First-principles data

DD-PBE0 run on one added water molecule (whole or as two hydroxyls) in amorphous In-Ga oxide (In:Ga = 3:1), at a site beside a void where it rests at charge 0 as two hydroxyls, with O bonded to In at 2.08 Å, In at 2.18 Å, and O bonded to Ga at 2.02 Å, In at 2.11 Å, Fermi level at the conduction band minimum, against water vapour (remark: a learned potential made the glass; not checked against measurements, and a related check on crystals missed; without dispersion; one site in one model) finished: E_f (q = 0) = -0.56 eV